Simulation summary

Within RPBE//rev-vdW-DF2, the reaction 1/3 [MoF5]3(g) + 5 HCOOH(g) → Mo(s) + 5 CO2(g) + 5/2 H2(g) + 5 HF(g) (remark: this method missed its lab check, putting depositions too far uphill) is found to have a ΔE<sub>elec</sub> of reaction of 0.48 eV, a Gibbs free energy of reaction at 200 °C and 1 bar partial pressure of each gas of -4.39 eV, a Gibbs free energy of reaction at 300 °C and 1 bar partial pressure of each gas of -5.26 eV and a Gibbs free energy of reaction at 400 °C and 1 bar partial pressure of each gas of -6.14 eV. the reaction 1/2 [RuCl2(CO)3]2(g) + H2(g) → Ru(s) + 3 CO(g) + 2 HCl(g) was studied in r²SCAN+rVV10//rev-vdW-DF2 (remark: this method missed its lab check, putting depositions too far uphill), where its ΔE<sub>elec</sub> of reaction equals 3.48 eV, its Gibbs free energy of reaction at 200 °C and 1 bar partial pressure of each gas equals 0.79 eV, its Gibbs free energy of reaction at 300 °C and 1 bar partial pressure of each gas equals 0.28 eV and its Gibbs free energy of reaction at 400 °C and 1 bar partial pressure of each gas equals -0.23 eV. the reaction Rh(C2H4)2(acac)(g) + 2 (CH3)3CNH2(g) → Rh(s) + 2 CH2CNH(g) + 2 CH2CO(g) + 9/2 C2H6(g) (acac: acetylacetonate) was studied in optB88-vdW//rev-vdW-DF2 (remark: this method missed its lab check, putting depositions too far uphill), where its ΔE<sub>elec</sub> of reaction equals 4.19 eV, its Gibbs free energy of reaction at 200 °C and 1 bar partial pressure of each gas equals -0.71 eV, its Gibbs free energy of reaction at 300 °C and 1 bar partial pressure of each gas equals -1.61 eV and its Gibbs free energy of reaction at 400 °C and 1 bar partial pressure of each gas equals -2.50 eV.